First-principles data

[PBE0-D3(BJ)//ωB97X-D3(BJ)] the gas-phase ion-pair formation e⁻ + SiMe2(OSiMe3)2 → (CH3)3SiOSi(CH3)OSi(CH3)3⁺ + CH3⁻ + e⁻, parent molecule: octamethyltrisiloxane (remark: not checked against measurements): thermochemical reaction threshold ΔE(0 K) = 9.52 eV
[PBE0-D3(BJ)//ωB97X-D3(BJ)] gas-phase electron-impact dissociative ionization Co(SiH3)(CO) + e⁻ → SiH3⁺ + Co(CO) + 2e⁻ (remark: not checked against measurements): thermochemical reaction threshold ΔE(0 K) = 10.96 eV
[ωB97M-V//ωB97X-D3(BJ)] the gas-phase dissociative electron attachment e⁻ + SiCl3(acac) → SiCl2(acac)⁻ (rearranged) + Cl, acac: acetylacetonato (remark: not checked against measurements): thermochemical reaction threshold ΔE(0 K) = 1.77 eV
[B2GP-PLYP-D3(BJ)//ωB97X-D3(BJ)] gas-phase dissociative ionization e⁻ + Zr(CH2SiMe3)Cl3 → Zr(CH2SiMe3)Cl2 + Cl⁺ + 2 e⁻ (remark: not checked against measurements): thermochemical reaction threshold ΔE(0 K) = 18.07 eV